DFT results

| formula | system | method | remark | E_seg,min (bulk interstitial reference in CuAl2, negative = bound) [eV] |
|---|---|---|---|---|
| interstitial C at the coincidence interface of Al-terminated θ-CuAl2(001) with TiN(001) | one solute atom per 0.72 nm², matched at 1:4 surface cells, rotated by 0°, TiN strained by 0.3% and 0.3% | RPBE | not checked against measurements; an idealized interface, with no sites tried inside the TiN | -0.08 |
| interstitial B in the coincidence interface of θ-CuAl2(001), terminated by Al, with WC-type TaN(0001), terminated by Ta | 1.08 nm² of interface per solute atom, surface cell ratio 3:15, relative rotation 15°, residual TaN strain 0.1% / -3.7% | r²SCAN | not checked against measurements; an idealized interface, with no sites tried inside the TaN | -0.61 |